Computed values

DFT-PBEsol predicts that random substitution of ruthenium by silicon in ruthenium monosilicide [Pm-3m] (concentration 6% on the ruthenium sublattice, 2.8 per 100 sites overall) has a shortest distance from Ru to the nearest Ru of 2.86 Å, a shortest distance from Ru to the nearest Si of 2.34 Å and a shortest distance from Si to the nearest Si of 2.33 Å.
DFT-PBEsol gives a-Ru20Si80 (quenched from the melt) (remark: not fully relaxed; a learned potential made the glass) a shortest distance from Ru to the nearest Ru of 2.75 Å, a shortest distance from Ru to the nearest Si of 2.26 Å and a shortest distance from Si to the nearest Si of 2.29 Å.